formula & space group & system & functional & remark & result \\
\hline
Au$_{3}$Zr(100) & Pmmn & 4.8 Å film & hybrid DFT (HSE06) & - & workfunction 4.45 eV \\
Ag8Al & I4/mmm & - & AM05 & doubtful: it includes the strain energy of another functional's geometry & ΔH$_{f}$ -0.04 eV atom⁻¹ \\
Ga$_{5}$CrTi$_{6}$ & Immm & - & DFT-PBEsol & - & V/N 14.9 Å^3/atom \\
CrCo2Ge & Fm-3m & (110) surface, 6.0 Å film & hybrid DFT (HSE06) & - & calculated electronic band gap 0.00 eV \\